Computed values

GGA-PBEsol run on fcc Al, O interstitial migration, path: the lowest for long-range travel (remark: this method missed its lab check) finished: migration barrier at a hydrostatic volume change of -1.5% = 1.056 eV, migration barrier at a hydrostatic volume change of +1.5% = 1.024 eV, migration barrier at -2% biaxial strain in the (111) plane in the most favourable orientation = 1.042 eV, migration barrier at +2% biaxial strain in the (111) plane in the most favourable orientation = 0.976 eV, migration barrier at -1% strain under uniaxial stress along [100] in the most favourable orientation = 1.012 eV, migration barrier at +1% strain under uniaxial stress along [100] in the most favourable orientation = 1.020 eV
GGA-PBEsol run on hcp Ru (P63/mmc), Sn migration by the vacancy mechanism, path: the lowest for long-range travel, on Ru's site, paired with a vacancy of Ru (remark: a rival form or path lies close; this method missed its lab check) finished: migration barrier at a hydrostatic volume change of -1.5% = 2.768 eV, migration barrier at a hydrostatic volume change of +1.5% = 2.595 eV, migration barrier at -2% biaxial strain in the (001) plane = 2.788 eV, migration barrier at +2% biaxial strain in the (001) plane = 2.529 eV, migration barrier at -1% strain under uniaxial stress along [100] in the most favourable orientation = 2.621 eV, migration barrier at +1% strain under uniaxial stress along [100] in the most favourable orientation = 2.611 eV
r²SCAN run on o-HfO2 (Pca21), Au interstitial migration, path: the lowest for long-range travel along one line, charge +3 (remark: a rival form or path lies close; not checked against measurements) finished: migration barrier at a hydrostatic volume change of -1.5% = 2.038 eV, migration barrier at a hydrostatic volume change of +1.5% = 2.015 eV, migration barrier at -2% biaxial strain in the (001) plane = 1.857 eV, migration barrier at +2% biaxial strain in the (001) plane = 2.189 eV, migration barrier at -1% strain under uniaxial stress along [100] = 1.964 eV, migration barrier at +1% strain under uniaxial stress along [100] = 2.082 eV
r²SCAN run on 4H-SiC (P63mc), Hf interstitial migration, path: the lowest for long-range travel within one plane, charge +4 (remark: a rival form or path lies close; not checked against measurements) finished: migration barrier at a hydrostatic volume change of -1.5% = 2.416 eV, migration barrier at a hydrostatic volume change of +1.5% = 2.344 eV, migration barrier at -2% biaxial strain in the (001) plane = 1.657 eV, migration barrier at +2% biaxial strain in the (001) plane = 2.996 eV, migration barrier at -1% strain under uniaxial stress along [100] in the most favourable orientation = 2.210 eV, migration barrier at +1% strain under uniaxial stress along [100] in the most favourable orientation = 2.485 eV
r²SCAN run on m-ZrO2, Hf–vacancy pair moving on the Zr sublattice, path: the lowest for long-range travel along one line, charge -4 (remark: a rival form or path lies close; not checked against measurements) finished: migration barrier at a hydrostatic volume change of -1.5% = 2.760 eV, migration barrier at a hydrostatic volume change of +1.5% = 2.899 eV, migration barrier at -2% biaxial strain in the (001) plane = 2.807 eV, migration barrier at +2% biaxial strain in the (001) plane = 2.754 eV, migration barrier at -1% strain under uniaxial stress along [100] = 2.825 eV, migration barrier at +1% strain under uniaxial stress along [100] = 2.848 eV
GGA-PBEsol run on bcc Ta, B interstitial migration, path: the lowest for long-range travel (remark: this method missed its lab check) finished: migration barrier at a hydrostatic volume change of -1.5% = 1.046 eV, migration barrier at a hydrostatic volume change of +1.5% = 1.042 eV, migration barrier at -2% biaxial strain in the (110) plane in the most favourable orientation = 0.938 eV, migration barrier at +2% biaxial strain in the (110) plane in the most favourable orientation = 1.073 eV, migration barrier at -1% strain under uniaxial stress along [100] in the most favourable orientation = 0.976 eV, migration barrier at +1% strain under uniaxial stress along [100] in the most favourable orientation = 1.080 eV
r²SCAN run on zinc-blende InP (F-43m), Li interstitial migration, path: the lowest for long-range travel, charge +1 (remark: this method missed its lab check) finished: migration barrier at a hydrostatic volume change of -1.5% = 0.630 eV, migration barrier at a hydrostatic volume change of +1.5% = 0.613 eV, migration barrier at -2% biaxial strain in the (001) plane in the most favourable orientation = 0.625 eV, migration barrier at +2% biaxial strain in the (001) plane in the most favourable orientation = 0.604 eV, migration barrier at -1% strain under uniaxial stress along [110] in the most favourable orientation = 0.616 eV, migration barrier at +1% strain under uniaxial stress along [110] in the most favourable orientation = 0.613 eV
r²SCAN run on diamond-cubic Ge (Fd-3m), In interstitial migration, path: the lowest for long-range travel, charge +1 (remark: a rival form or path lies close; this method missed its lab check) finished: migration barrier at a hydrostatic volume change of -1.5% = 1.253 eV, migration barrier at a hydrostatic volume change of +1.5% = 1.174 eV, migration barrier at -2% biaxial strain in the (001) plane in the most favourable orientation = 1.252 eV, migration barrier at +2% biaxial strain in the (001) plane in the most favourable orientation = 1.123 eV, migration barrier at -1% strain under uniaxial stress along [110] in the most favourable orientation = 1.213 eV, migration barrier at +1% strain under uniaxial stress along [110] in the most favourable orientation = 1.179 eV
GGA-PBEsol run on bcc Mo, Ag–vacancy pair moving on the Mo sublattice, path: the lowest for long-range travel (remark: this method missed its lab check) finished: migration barrier at a hydrostatic volume change of -1.5% = 1.340 eV, migration barrier at a hydrostatic volume change of +1.5% = 1.329 eV, migration barrier at -2% biaxial strain in the (110) plane in the most favourable orientation = 1.231 eV, migration barrier at +2% biaxial strain in the (110) plane in the most favourable orientation = 1.256 eV, migration barrier at -1% strain under uniaxial stress along [100] in the most favourable orientation = 1.320 eV, migration barrier at +1% strain under uniaxial stress along [100] in the most favourable orientation = 1.322 eV
r²SCAN run on hexagonal La2O3 (P-3m1), Ga migration by the vacancy mechanism, path: the lowest for long-range travel within one plane, on La's site, paired with a vacancy of La, charge -3 (remark: a rival form or path lies close; not checked against measurements) finished: migration barrier at a hydrostatic volume change of -1.5% = 1.566 eV, migration barrier at a hydrostatic volume change of +1.5% = 1.427 eV, migration barrier at -1% strain under uniaxial stress along [100] in the most favourable orientation = 1.476 eV, migration barrier at +1% strain under uniaxial stress along [100] in the most favourable orientation = 1.496 eV
r²SCAN run on β-Si3N4, Br interstitial migration, path: the lowest for long-range travel along one line, charge +1 (remark: not checked against measurements) finished: migration barrier at a hydrostatic volume change of -1.5% = 0.302 eV, migration barrier at a hydrostatic volume change of +1.5% = 0.360 eV, migration barrier at -2% biaxial strain in the (001) plane = 0.262 eV, migration barrier at +2% biaxial strain in the (001) plane = 0.394 eV, migration barrier at -1% strain under uniaxial stress along [100] in the most favourable orientation = 0.274 eV, migration barrier at +1% strain under uniaxial stress along [100] in the most favourable orientation = 0.290 eV
GGA-PBEsol run on rock-salt ZrN (Fm-3m), O interstitial migration, path: the lowest for long-range travel (remark: not checked against measurements) finished: migration barrier at a hydrostatic volume change of -1.5% = 2.515 eV, migration barrier at a hydrostatic volume change of +1.5% = 2.359 eV, migration barrier at -2% biaxial strain in the (001) plane in the most favourable orientation = 2.235 eV, migration barrier at +2% biaxial strain in the (001) plane in the most favourable orientation = 1.700 eV, migration barrier at -1% strain under uniaxial stress along [100] in the most favourable orientation = 2.195 eV, migration barrier at +1% strain under uniaxial stress along [100] in the most favourable orientation = 2.264 eV
r²SCAN run on MgO (Fm-3m), In interstitial migration, path: the lowest for long-range travel, charge +1 (remark: a rival form or path lies close; not checked against measurements) finished: migration barrier at a hydrostatic volume change of -1.5% = 1.254 eV, migration barrier at a hydrostatic volume change of +1.5% = 1.156 eV, migration barrier at -2% biaxial strain in the (001) plane in the most favourable orientation = 1.015 eV, migration barrier at +2% biaxial strain in the (001) plane in the most favourable orientation = 0.724 eV, migration barrier at -1% strain under uniaxial stress along [110] in the most favourable orientation = 1.203 eV, migration barrier at +1% strain under uniaxial stress along [110] in the most favourable orientation = 1.065 eV
r²SCAN run on wurtzite AlN (P63mc), Sb migration by the interstitial mechanism, path: the lowest for long-range travel within one plane, charge -1 (remark: depends on the cell's size; a rival form or path lies close; not checked against measurements) finished: migration barrier at a hydrostatic volume change of -1.5% = 2.468 eV, migration barrier at a hydrostatic volume change of +1.5% = 2.372 eV, migration barrier at -2% biaxial strain in the (001) plane = 1.803 eV, migration barrier at +2% biaxial strain in the (001) plane = 2.805 eV, migration barrier at -1% strain under uniaxial stress along [100] in the most favourable orientation = 2.345 eV, migration barrier at +1% strain under uniaxial stress along [100] in the most favourable orientation = 2.559 eV
r²SCAN run on InGaZnO4 (P2/m), Mg interstitial migration, with its cations ordered, path: the lowest for long-range travel along one line, charge +2 (remark: not checked against measurements) finished: migration barrier at a hydrostatic volume change of -1.5% = 0.973 eV, migration barrier at a hydrostatic volume change of +1.5% = 1.009 eV, migration barrier at -2% biaxial strain in the (001) plane = 1.110 eV, migration barrier at +2% biaxial strain in the (001) plane = 0.865 eV, migration barrier at -1% strain under uniaxial stress along [100] = 1.047 eV, migration barrier at +1% strain under uniaxial stress along [100] = 0.943 eV
GGA-PBEsol run on fcc Ir (Fm-3m), Au–vacancy pair moving on the Ir sublattice, path: the lowest for long-range travel (remark: this method missed its lab check) finished: migration barrier at a hydrostatic volume change of -1.5% = 2.988 eV, migration barrier at a hydrostatic volume change of +1.5% = 2.746 eV, migration barrier at -2% biaxial strain in the (111) plane in the most favourable orientation = 2.968 eV, migration barrier at +2% biaxial strain in the (111) plane in the most favourable orientation = 2.533 eV, migration barrier at -1% strain under uniaxial stress along [100] in the most favourable orientation = 2.805 eV, migration barrier at +1% strain under uniaxial stress along [100] in the most favourable orientation = 2.683 eV